optB88-vdW//rev-vdW-DF2 run on elementary step c-(CH(O)CHCHCHCHCH)* → C6H6* + O* over Ru(10-15) (remark: the same calculation in rev-vdW-DF2 missed its lab check) finished: activation energy (E_a) relative to the adsorbed reactant state = 0.43 eV